With PBEsol+DMFT, we obtain for a neutral tantalum vacancy defect (site 2 of 2) in Ta<sub>3</sub>NbCo<sub>12</sub> [P-6m2, no. 187] (supercell of 48 atoms) (remark: doubtful: the result may have an error that comes from the set-up or the analysis) a largest instantaneous moment of a d shell of 1.735 μB.